Simulation summary

We ran DFT-LDA on PdN2F14 (I4/m) (+1.5% isotropic strain within the (001) plane) and found that its mean atomic volume is 10.7 Å³/atom. We ran GGA-PBEsol on NiFePt2Co6 (Amm2) and found that its DOS near EF (about ±0.2 eV) is 0.940 states/eV per atom, its spin polarization near the Fermi level is -54.38 % and its highest spin moment of any atom is 2.706 μB.